According to r²SCAN+U, TiMnSr2O6 (#225) has a magnetic polarization J of 0.00 T.
According to r²SCAN+U, angelellite (Fe4O11As2) (#2) has a magnetic polarization J of 0.00 T and a FM stabilisation energy against the most favourable competing order of -143 meV per magnetic atom.
At the r2SCAN level, SnMgCe (#62) shows a magnetic polarization J of 0.27 T and an absolute value of the spin polarization at EF of 17 %.
According to r2SCAN, Sr2CrTaO6 (Fm-3m) has a magnetic polarization J of 0.00 T.
According to r²SCAN-L, Rh3Ti4 (#139) has a magnetic polarization J of 0.00 T and an absolute value of the spin polarization at EF of 0.00 %.
According to r2SCAN, Ba2CaIrO6 (Fm-3m) has a magnetic polarization J of 0.00 T.
At the r²SCAN+U level, CdMn2O4 (I41/amd) shows a magnetic polarization J of 0.00 T and a FM stabilisation energy against the most favourable competing order of -36 meV per magnetic atom.
At the r2SCAN level, dicobalt silicide (#62) shows a magnetic polarization J of 0.57 T, an absolute value of the spin polarization at EF of 29 % and a FM stabilisation energy against the most favourable competing order of 16 meV per magnetic atom.